Within r²SCAN+rVV10, BiIn2Se4I in Pnma is found to have an energy above hull (E_hull) of 0.0 meV per atom, a cohesive energy per atom of 3.12 eV atom⁻¹, a mass per unit volume of 6.19 g/cc and a formation energy with SOC of -0.573 eV atom⁻¹.